1. ScHf2Sb (I-4, No. 82): r²SCAN bulk modulus 99 GPa
2. CuCrP2Se6 (C2/c, No. 15): r2SCAN+rVV10 D_calc 4.88 g cm⁻³, energy above the convex hull of competing phases -18 meV/atom, cohesive energy 3.45 eV/atom